1. gas-phase reaction SiBrI3 → SiBrI2 + I: r2SCAN-D4//PBE0-D3(BJ) molar reaction enthalpy at 298 K 256.9 kJ mol⁻¹
2. formation of W(OH)2Cl4 from WOCl4 and H2O via gas-phase addition: ωB97M-V//ωB97X-D3(BJ) (remark: not checked against measurements) ΔH of reaction at 298 K 10.8 kJ mol⁻¹, reaction Gibbs free energy (T = 100 °C, p = 1 bar) 64.8 kJ mol⁻¹, reaction Gibbs free energy (T = 200 °C, p = 1 bar) 79.1 kJ mol⁻¹, reaction Gibbs free energy (T = 300 °C, p = 1 bar) 93.2 kJ mol⁻¹, reaction Gibbs free energy (T = 400 °C, p = 1 bar) 107.1 kJ mol⁻¹
3. the gas-phase reaction Cu(hfac)(cod) → Cu(hfac) + cod, cod: 1,5-cyclooctadiene, hfac: hexafluoroacetylacetonate: ωB97M(2)//PBE0-D3(BJ) (remark: not checked against measurements) molar reaction enthalpy at 298 K 202.7 kJ mol⁻¹
4. gas-phase reaction As(OtBu)3 + H2O → As(OH)(OtBu)2 + tBuOH: CCSD(T)//PBE0-D3(BJ) (remark: not checked against measurements) enthalpy change of the reaction at 298 K 2.6 kJ mol⁻¹